DFT results

Crystal & Space group & Method & E_surf [J/m2] \\
\hline
NdFeO3(010) & Pnma & r²SCAN & 1.24 \\
TiMnFeGa(111) & F-43m & r2SCAN+rVV10 & 2.21 \\